| Crystal | System | Functional | Remark | Sc–Si distance (4th nearest Si among the neighbors of Sc and of its original site) [angstrom] | Stretching constant k(Sc–Si) for the 4th nearest Si among atoms neighboring Sc or its starting site [eV/Å²] |
|---|---|---|---|---|---|
| Si-I | scandium on a lattice site (ScSi), relaxed off-site Sc configuration, +1 charge state | HSE06 | rough, as its electronic state depends on the k-points; rough, as it relaxed to another structure than r2SCAN's; that move may be an artifact of one k-point; rough, as its distortion may be an artifact of one k-point | 2.74 | 4.8 |